Computed values

[DFT-r2SCAN] AuMn2CrN in P2, arsenic substituting for gold (AsAu), substitution level 1/6: DOS within ~0.4 eV of E_F = 0.398 states/eV per atom, spin polarization near the Fermi level = 0.50 %, net spin magnetic moment per cell = 0.400 μ_B, largest local magnetic moment (spin contribution) = 3.610 μ_B
[DFT-PBEsol] L12 TaIr3 in Pm-3m, Cu substituting for Ir, 1 in 24: DOS within ~0.4 eV of E_F = 0.410 states/eV per atom
[DFT-PBEsol] WAs2 in C2/m, Br substituting for As (6-fold site), 4.17% Br: DOS within ~0.4 eV of E_F = 0.454 states/eV per atom
[MS0] Sc3ZnO in Pm-3m: DOS within ~0.4 eV of E_F = 0.449 states/eV per atom
[DFT-PBEsol] Hf5ZnSb3 in P63/mcm, neutral Hf vacancy (7-fold site), 36-atom cell: DOS within ~0.4 eV of E_F = 0.504 states/eV per atom
[DFT-PBEsol] Co3Ru3Ge2Si4 in Amm2: DOS within ~0.4 eV of E_F = 0.554 states/eV per atom, spin polarization near the Fermi level = 1.39 %, largest local magnetic moment (spin contribution) = 0.694 μ_B
[HSE12] Sn3AlZn4Ba2 in P-4m2, neutral tin vacancy (VSn) (4-fold site), simulation box of 30 atoms: DOS within ~0.4 eV of E_F = 0.256 states/eV per atom
[r2SCAN+SOC] Al3Y2Si2 in C2/m, hafnium substituting for yttrium (HfY), substitution level 1/8: DOS within ~0.4 eV of E_F = 0.259 states/eV per atom
[r2SCAN+rVV10] SnCd3S4 in P4/mmm, neutral antisite tin on the cadmium sublattice (SnCd) (site 2 of 2), simulation box of 32 atoms: DOS within ~0.4 eV of E_F = 0.126 states/eV per atom
[DFT-HSE06] CrCuAl in P4/nmm: DOS within ~0.4 eV of E_F = 0.262 states/eV per atom
[v2-sregTM] Mo2NbTaC3 in R3m: DOS within ~0.4 eV of E_F = 0.510 states/eV per atom
[r2SCAN+SOC] W2Nb2CN3 in P3m1: DOS within ~0.4 eV of E_F = 0.254 states/eV per atom